DFT results

formula, space group, system, functional, electronic density of states near the Fermi level (within about 0.4 eV) [states/eV per atom]
TaPd14Cu, P4/mmm, "neutral vacant palladium site (Vac_Pd) (site 3 of 5), calculated in a cell of 32 atoms", HSE06 hybrid DFT, 0.675